Simulation summary

Q: What does GGA-PBEsol give for a substitutional Ta impurity at the Mo site (Ta_Mo) in tetragonal WMo2 (space group I4/mmm, tetragonal) (site fraction 1/18)?
A: The energy of substitution is -0.44 eV.

Q: What does WC give for a substitutional Sn impurity at the Ge site (Sn_Ge) (4-fold site) in tetragonal LaRhGe3 (space group I4mm, tetragonal) (site fraction 1/15) (remark: doubtful: it includes the strain energy of another functional's geometry)?
A: The energy of substitution is 0.37 eV.

Task: estimate the GGA-PBE result for a substitutional Sb impurity at the Si site (Sb_Si) in trigonal Sn3Ge2Si (space group P3m1, trigonal) (site fraction 1/4).
Answer: energy of substitution 0.09 eV

Q: What does MACE-MPA-0 (machine-learned potential) give for substitutional Pb (Pb_Si) in elemental silicon-II (site fraction 1/32)?
A: The energy of substitution is 1.22 eV.

Task: estimate the PET-OMat-S+D3(BJ) (machine-learned potential) result for a substitutional S impurity at the P site (S_P) (site 1 of 2) in trigonal Ga3PSb2 (space group P3m1, trigonal) (site fraction 1/6).
Answer: energy of substitution -0.24 eV

Q: What does r²SCAN give for C substituting for N (next to 6 Ti) in Ti3CrN4 (space group P4/mmm) (1 in 16)?
A: The energy of substitution is 1.62 eV.

Q: What does GGA-PBE give for S substituting for N (site 2 of 2) in beta-Sn3N4 (space group P63/m) (1 in 16)?
A: The energy of substitution is -0.23 eV.

Task: estimate the r2SCAN+D3(BJ)-ATM result for a substitutional Br impurity at the S site (Br_S) (next to 3 Ti) in trigonal ordered Zr0.5Ti0.5SSe (space group P3m1, trigonal) (site fraction 1/8).
Answer: energy of substitution -0.20 eV

Q: What does SevenNet-0 (machine-learned potential) give for a substitutional In impurity at the Si site (In_Si) (4-fold site) in tetragonal ZrCuSi2 (space group P4/nmm, tetragonal) (site fraction 1/16)?
A: The energy of substitution is 1.30 eV.

Task: estimate the PET-OMAD-S (machine-learned potential) result for a substitutional Cl impurity at the Se site (Cl_Se) (site 1 of 3) in monoclinic ordered PbSn2S1.5Se1.5 (space group Pm, monoclinic) (site fraction 1/6).
Answer: energy of substitution -0.37 eV

Q: What does GGA-PBE give for a substitutional Nb impurity at the Ta site (Nb_Ta) in tetragonal TiWTaC3 (space group I4mm, tetragonal) (site fraction 1/5)?
A: The energy of substitution is 0.09 eV.

Q: What does GGA-PBEsol give for a substitutional Nb impurity at the Ti site (Nb_Ti) in D022 titanium trialuminide (space group I4/mmm, tetragonal) (site fraction 1/9)?
A: The energy of substitution is -0.09 eV.

Task: estimate the MACE-MPA-0+D3(BJ) (machine-learned potential) result for a substitutional P impurity at the Se site (P_Se) (site 1 of 3) in trigonal Zn6S2Se3Te (space group P3m1, trigonal) (site fraction 1/9).
Answer: energy of substitution 1.24 eV

Q: What does PW91 give for a substitutional Al impurity at the Si site (Al_Si) (site 1 of 2) in monoclinic ordered SnGe0.5Si1.5N4 (space group C2, monoclinic) (site fraction 1/6) (remark: doubtful: it includes the strain energy of another functional's geometry)?
A: The energy of substitution is 0.72 eV.

Q: What does LDA give for a substitutional O impurity at the N site (O_N) in rhombohedral CdZrN2 (space group R-3m, rhombohedral) (site fraction 1/14) (remark: doubtful: it includes the strain energy of another functional's geometry)?
A: The energy of substitution is -1.98 eV.

Task: estimate the LDA result for a substitutional Si impurity at the Hf site (Si_Hf) in tetragonal ordered Hf0.5Zr0.5O2 (space group P-4m2, tetragonal) (site fraction 1/4) (remark: doubtful: it includes the strain energy of another functional's geometry).
Answer: energy of substitution 2.83 eV

Task: estimate the GGA-PBE result for a substitutional F impurity at the O site (F_O) (site 4 of 4) in monoclinic Mg4Zn3O7 (space group C2/m, monoclinic) (site fraction 1/21).
Answer: energy of substitution 0.79 eV

Q: What does LDA give for I substituting for Te (site 2 of 3) in Sc2TeSe (space group P3m1) (1 in 9) (remark: doubtful: it includes the strain energy of another functional's geometry)?
A: The energy of substitution is 0.49 eV.

Q: What does PW91 give for a substitutional Sb impurity at the Ge site (Sb_Ge) (site 2 of 7) in monoclinic ordered Si0.5Ge0.5 (space group Cm, monoclinic) (site fraction 1/21) (remark: doubtful: it includes the strain energy of another functional's geometry)?
A: The energy of substitution is 1.03 eV.

Q: What does GGA-PBEsol give for substitutional Cs (Cs_Rb) in cubic Rb (elemental rubidium) (space group Im-3m, cubic) (site fraction 1/32)?
A: The energy of substitution is -0.01 eV.

Task: estimate the PET-MAD-S 1.6 (machine-learned potential) result for a substitutional P impurity at the Sb site (P_Sb) in indium monoantimonide-I (site fraction 1/16).
Answer: energy of substitution 0.01 eV

Q: What does GGA-PBE give for Ta substituting for Mo in WMoSe2Te2 (space group P-6m2) (1 in 4) (remark: doubtful: it includes the strain energy of another functional's geometry)?
A: The energy of substitution is 0.09 eV.

Task: estimate the GGA-PBEsol result for a substitutional O impurity at the N site (O_N) (next to 3 Ge and 1 Zr) in rhombohedral Zr3Ge3N8 (space group R-3m, rhombohedral) (site fraction 1/16).
Answer: energy of substitution -2.20 eV

Task: estimate the PET-OMat-S (machine-learned potential) result for a substitutional Ta impurity at the Hf site (Ta_Hf) in tetragonal HfZr2N3 (space group I4/mmm, tetragonal) (site fraction 1/5).
Answer: energy of substitution 1.80 eV

Q: What does MACE-MPA-0 (machine-learned potential) give for a substitutional Cl impurity at the N site (Cl_N) in trigonal NbN (niobium(III) nitride) (space group P-3m1, trigonal) (site fraction 1/18)?
A: The energy of substitution is 2.99 eV.

Task: estimate the LDA result for Cr substituting for Nb in WNbS2Se2 (space group P3m1) (1 in 4) (remark: doubtful: it includes the strain energy of another functional's geometry).
Answer: energy of substitution 1.19 eV

Q: What does PET-OMat-S (machine-learned potential) give for a substitutional S impurity at the As site (S_As) (site 4 of 5) in trigonal InGa5PAs5 (space group P3m1, trigonal) (site fraction 1/15)?
A: The energy of substitution is -0.12 eV.

Task: estimate the GGA-PBE result for a substitutional Sc impurity at the Ga site (Sc_Ga) in wurtzite gallium monoarsenide (space group P6_3mc, hexagonal) (site fraction 1/24) (remark: doubtful: it includes the strain energy of another functional's geometry).
Answer: energy of substitution -0.72 eV

Task: estimate the GGA-PBE result for a substitutional Ir impurity at the Nb site (Ir_Nb) in sulvanite-type copper niobium sulfide (site fraction 1/4) (remark: doubtful: it includes the strain energy of another functional's geometry).
Answer: energy of substitution 4.78 eV

Q: What does MACE-MPA-0+D3(BJ) (machine-learned potential) give for Se substituting for As in In2Al2P3As (space group Pm) (1 in 4)?
A: The energy of substitution is -0.58 eV.

Task: estimate the PET-MAD-S 1.6 (machine-learned potential) result for a substitutional Sn impurity at the Ga site (Sn_Ga) in orthorhombic ordered Ga0.5Al0.5P0.5Sb0.5 (space group I2_12_12_1, orthorhombic) (site fraction 1/8).
Answer: energy of substitution 0.89 eV

Task: estimate the GGA-PBEsol result for a substitutional Si impurity at the P site (Si_P) (site 4 of 5) in triclinic In6P5Sb (space group P1, triclinic) (site fraction 1/15).
Answer: energy of substitution 1.42 eV